Computed values

NbKO2F2 (No. 11)
functional: DFT-r2SCAN
calculated direct band gap: 3.32 eV

AuPt2Mg8 (No. 71)
functional: DFT-r2SCAN
V/N: 18.5 Å³ per atom

Sn2AgPtBa (No. 129)
functional: DFT-r2SCAN
calculated E_g (with SOC): 0.00 eV

GaPtV2 (No. 123)
functional: DFT-r2SCAN
magnitude of the spin contribution to the vanadium magnetic moment in the presence of SOC: 1.47 μ_B